DFT (PBEsol) gives a neutral H interstitial in TaNb2Mo5 [I4/mmm] (32-atom cell) a mean density of states in a window of roughly ±0.4 eV centred on EF of 0.533 states/eV per atom.
HSE12 predicts that lithium incorporated on the gallium sublattice (Li_Ga) (site 3 of 3) in orthorhombic Ga3ZnY4 [Pmm2, orthorhombic] (on 1 of 12 sublattice sites) has a mean density of states in a window of roughly ±0.4 eV centred on EF of 0.600 states/eV per atom.
hybrid DFT (HSE06) gives chlorine incorporated on the nitrogen sublattice (Cl_N) in hexagonal HfN [P63/mmc, hexagonal] (on 1 of 16 sublattice sites) a mean density of states in a window of roughly ±0.4 eV centred on EF of 0.170 states/eV per atom.
hybrid DFT (HSE06) gives K substituting for Sr (site 2 of 2) in BaSr2Cu [R3m] (1 in 14) a mean density of states in a window of roughly ±0.4 eV centred on EF of 0.884 states/eV per atom.